Simulation summary

Within RPBE//rev-vdW-DF2, the reaction Ru(PF3)3* → Ru(PF3)2* + PF3* on Ru(0001) (remark: this method puts whole depositions too far uphill) is found to have a reaction energy (each species adsorbed separately) of 0.03 eV. the dissociation of adsorbed CH3CCH3 into adsorbed CH3CCH2 and H on the N/Ti-terminated TiN(100) surface was studied in r2SCAN+rVV10//rev-vdW-DF2 (remark: not checked against measurements), where its reaction energy (each species adsorbed separately) equals 0.21 eV. The etch step (*Si)2(*SiF)GeF → the surface without it + GeF2(g) (GeF2 leaving, with its neighbour's F) on Si0.5Ge0.5(100)-(2×1), with one F on each dimer atom (Ge site with initial d(Ge–F) = 1.74 Å and d(Ge–Si) = 2.40, 2.41, 2.46 Å, 1.22 nm² supercell) was studied in RPBE//r2SCAN+rVV10 (remark: r2SCAN+rVV10 missed its lab check on desorption; for the first to leave a perfect terrace; one random arrangement of the alloy; other bonds change too), where its reaction energy (to the separated products) equals 2.82 eV. the dissociation of adsorbed SiH2I into adsorbed SiHI and H on the Ni/Si-terminated NiSi(111) surface was studied in optB88-vdW//rev-vdW-DF2 (remark: not checked against measurements), where its reaction energy (each species adsorbed separately) equals -0.49 eV. The reaction [C4H10O3Si]H* + HfCp(NMe2)3 → [C4H10O3Si]Hf(C5H5)(NMe2)2* + HNMe2 (HfCp(NMe2)3 = (cyclopentadienyl)tris(dimethylamido)hafnium) at a full inhibitor layer of butyltrihydroxysilane (bound by Si(nBu)(OH)3 + OH* → SiC4H11O3* + H2O; 4.2 per nm²), less one molecule per cell, on a-HfO2 with a surface OH coverage of 6.7 per nm² (in-plane cell area 1.19 nm²) was studied in optB88-vdW//r2SCAN+rVV10 (remark: not checked against measurements; one patch of a glass that a learned potential made; the reference layer relaxed to a lower form; the separated products may be too high), where its reaction energy (from the separated reactants to the separated products) equals -1.56 eV. Within r2SCAN+rVV10, the reaction Si-O + NH3 → Si-NH2 + H-O of one molecule with one Si-O bond in porous organosilicate glass (SiCOH) with two methyl groups to three Si (modelled as Si27C18O45H54) (at one 1.63 Å bond picked for a low product, with the attacked Si bonded to 3 O and 1 C, and the leaving O to 2 Si at an angle of 138° to the bond) (remark: this method missed its lab check on reaction energies; the glass is a bond-switching model) is found to have a reaction energy (from the free gas and the empty glass, negative if favourable) of 0.16 eV. Within RPBE//rev-vdW-DF2, the reaction CCH2CH2CCCH2CHC* → CCH2CH2C* + CCH2CHC* on Ir(211) (remark: not checked against measurements) is found to have a reaction energy (each species adsorbed separately) of 0.00 eV. the reaction CNH2* → NH2* + C* on Ru/Si-terminated CsCl-type RuSi(110) was studied in optB88-vdW//rev-vdW-DF2 (remark: not checked against measurements), where its reaction energy (each species adsorbed separately) equals 0.30 eV. Within optB88-vdW//rev-vdW-DF2, CH3NC* ⟶ CH2NC* + H* at the Ni-terminated (100) facet of δ-phase Ni2Si (lattice constants b < a < c) (remark: not checked against measurements) is found to have a reaction energy (each species adsorbed separately) of 0.58 eV. Within r2SCAN+rVV10//rev-vdW-DF2, the decomposition of surface-bound W(OH)Cl4 to surface-bound WOCl4 and hydrogen adatom on W(110) (remark: this method puts whole depositions too far uphill) is found to have a reaction energy (each species adsorbed separately) of -0.88 eV. Within HSE06-D3(BJ)//r2SCAN+rVV10, the reaction aniline → NHPh* + H* (by N-H scission, opening one of the surface's Si-O bonds) on methylated amorphous SiO2 (a model of SiOCH), with 2.8 Si-CH3 and 1.4 OH per nm² (1.45 nm² cell) (remark: not checked against measurements; one patch of a glass that a learned potential made; the slab may have a lower form) is found to have a reaction energy (from the separated reactants to the adsorbed products) of -0.63 eV. the reaction CH3NC(CH3)O* → CH3C(O)NCH2* + H* on Rh(111) was studied in RPBE//rev-vdW-DF2 (remark: not checked against measurements), where its reaction energy (each species adsorbed separately) equals 0.13 eV. Within RPBE//r2SCAN+rVV10, the reaction H* + H* → H2(g) (recombinative desorption) at neighbouring atoms of two dimers in one row (Si-H and Si-H) on otherwise bare Si(001)-(2×1) with one Ga atom immediately beneath the site (in-plane supercell area 2.36 nm²) (remark: not checked against measurements; a bare dimer is flat rather than buckled in some state; other bonds change too) is found to have a reaction energy (to the separated products) of 1.39 eV. The reaction Al-O + NH3 → Al-NH2 + H-O of one molecule with one Al-O bond in amorphous phase of Zr2Al2O7 (averaged over 3 representative bonds) was studied in PBE0-D3(BJ) on r2SCAN+rVV10 geometries (remark: the same calculation in r2SCAN+rVV10 missed its lab check on reaction energies; a learned potential made the glass; the search is unsure in glasses with a metal; at some sites the attacked bond doesn't fully break; at some sites it includes a lasting rearrangement of the glass), where its reaction energy (from the free gas and the empty glass, negative if favourable) equals 1.26 eV. Within optB88-vdW//rev-vdW-DF2, the decomposition of surface-bound NHNH to surface-bound NHN and hydrogen adatom on Mo(111) (remark: not checked against measurements) is found to have a reaction energy (each species adsorbed separately) of -0.44 eV. The reaction B-O + HF → B-F + H-O of one molecule with one B-O bond in borosilicate glass (BSG) with 4 B atoms per 15 Si atoms (Si30B8O72 cell) (one bond chosen for product stability, 1.38 Å long, coordination 3 O at the attacked B and 2 B at the leaving O, angle at that O 130°) was studied in r2SCAN on r2SCAN+rVV10 geometries (remark: the same calculation in r2SCAN+rVV10 missed its lab check on reaction energies; the glass is a bond-switching model), where its reaction energy (from the free gas and the empty glass, negative if favourable) equals -0.91 eV. C–C bond cleavage in star-shaped C4* to give CCC* + C* on the Si-terminated Mo3Si(110) surface (star-C4: three bare carbon atoms around a fourth) was studied in rev-vdW-DF2 (remark: not checked against measurements; the surface itself rearranges), where its reaction energy (each species adsorbed separately) equals -0.35 eV. Within ωB97M-V//r2SCAN+rVV10, the reaction C5H9O2* + H2 → tBuCOOH + H* at a full inhibitor layer of pivalic acid (bound by tBuCOOH + OH* → C5H9O2* + H2O; 3.6 per nm²) on a-Al2O3 with a surface OH coverage of 7.2 per nm² (in-plane cell area 1.11 nm²) (remark: r2SCAN+rVV10 missed its lab check on layers' densities and losses; one patch of a glass that a learned potential made; the slab has a lower form) is found to have a reaction energy (from the separated reactants to the adsorbed products) of 0.71 eV, a reaction energy (from the separated reactants to the separated products) of 2.17 eV and a desorption energy of the gaseous product of 1.46 eV. The reaction O-H* + MoO2Br2 → O-MoO2Br* + HBr on β-Si3N4(0001) with 6.0 OH/nm² and 6.0 NH/nm² (in-plane cell area 1.50 nm²) was studied in ωB97M-V//r2SCAN+rVV10 (remark: not checked against measurements; the slab has a lower form), where its reaction energy (from the separated reactants to the adsorbed products) equals -0.21 eV, its reaction energy (from the separated reactants to the separated products) equals -0.03 eV and its desorption energy of the gaseous product equals 0.18 eV. Within r2SCAN+rVV10, the reaction [C2H3O2]* + HfCl4 → Cl* + [C2H3O2]HfCl3 at a full inhibitor layer of acetic acid (bound by AcOH + OH* → C2H3O2* + H2O; 3.4 per nm²), less one molecule per cell, on model native oxide of W: a-WO3, 4.1 OH nm⁻² (in-plane cell area 1.46 nm²) (remark: not checked against measurements; in the adsorbed product the ligand only bridges to the surface; one patch of a glass that a learned potential made) is found to have a reaction energy (from the separated reactants to the adsorbed products) of -0.33 eV. loss of one F atom from adsorbed SiFI3 to the surface, forming SiI3* and F*, on Si-terminated WSi2(112) in the tetragonal phase was studied in rev-vdW-DF2 (remark: not checked against measurements), where its reaction energy (each species adsorbed separately) equals -1.45 eV. Within r2SCAN+rVV10//rev-vdW-DF2, the dissociation of SiClF2* into SiF2* and Cl* on Si-terminated hexagonal MoSi2(10-11) (remark: not checked against measurements) is found to have a reaction energy (each species adsorbed separately) of -0.65 eV. Within r2SCAN+rVV10//rev-vdW-DF2, the decomposition of surface-bound CH3CHO to surface-bound CH3CO and hydrogen adatom on Cu(111) (remark: not checked against measurements) is found to have a reaction energy (each species adsorbed separately) of 0.03 eV. the elementary step SiClI2* → SiClI* + I* over the silicon-terminated (021) facet of C49-phase TiSi2 (axis convention a < c < b) was studied in rev-vdW-DF2 (remark: not checked against measurements; the surface itself rearranges; an adsorbate has partly split), where its reaction energy (each species adsorbed separately) equals -0.56 eV. Within r2SCAN+rVV10//rev-vdW-DF2, the reaction CH3CCHCCH2* → CH2CCHCCH2* + H* on Al/Rh-terminated RhAl(110) (remark: not checked against measurements) is found to have a reaction energy (each species adsorbed separately) of -0.08 eV. Within rev-vdW-DF2, the surface reaction AlCl(ads) + H(ads) → Al(ads) + HCl(ads) on Al/Ir-terminated IrAl(110) (remark: this method puts whole depositions too far uphill) is found to have a reaction energy (each species adsorbed separately) of 2.41 eV. Within optB88-vdW//rev-vdW-DF2, the reaction Mo(NH3)(CO)* → Mo(CO)* + NH3* on Mo/N-terminated β-Mo2N(001) (remark: this method puts whole depositions too far uphill; the program warned about an electronic state) is found to have a reaction energy (each species adsorbed separately) of 0.16 eV. the reaction C2H6* → 2 CH3* on N-terminated ε-TaN(10-11) was studied in rev-vdW-DF2 (remark: not checked against measurements), where its reaction energy (each species adsorbed separately) equals -0.71 eV. The reaction H* + H* → H2(g) (recombinative desorption) at two top atoms that surface each other across a trough (Ge-H and Sn-H) on H-covered Ge(110) (1.36 nm² cell) was studied in HSE06-D3(BJ)//r2SCAN+rVV10 with a ωB97M-V cluster correction (remark: not checked against measurements), where its reaction energy (to the separated products) equals 1.83 eV, its reaction energy (to the adsorbed products, before desorption) equals 1.69 eV and its desorption energy of the gaseous product equals 0.14 eV. Within r2SCAN+rVV10, the etch step (*Si)3SiH + Br2(g) → (*Si)2SiHBr + *SiBr (Br2 breaking the Si-Si back bond) on Si(111), with one H on each top Si atom (1.15 nm² cell) (remark: not checked against measurements; a ligand bridges two atoms, which the equation doesn't show; other bonds change too) is found to have a reaction energy (from the separated reactants to the product) of 0.22 eV. the reaction Ti(N(CH3)2)4* → Ti(CH3NCH2)(N(CH3)2)3* + H* on Al-terminated Al3Ti(110) was studied in r2SCAN+rVV10//rev-vdW-DF2 (remark: this method puts whole depositions too far uphill), where its reaction energy (each species adsorbed separately) equals 0.14 eV. Within rev-vdW-DF2, the reaction AlCl3I* → AlCl3* + I* on Al-terminated γ-TiAl(110) (remark: this method puts whole depositions too far uphill) is found to have a reaction energy (each species adsorbed separately) of -0.64 eV.